Simulation summary

compound, symmetry, theory, product of resistivity and electron mean free path along the least favourable axis [×10⁻¹⁶ Ω m²], transport spin polarization [%]
CuAmOSe, P4/nmm, r2SCAN meta-GGA, 111, 100